1. 1,3-cyclohexadiene/Ir(100) adsorption system, chd: 1,3-cyclohexadiene: rev-vdW-DF2 shortest interfacial C–Ir bond, adsorbate C to surface Ir 2.15 Å, r_max(C–C), adsorbate-internal bonds 1.53 Å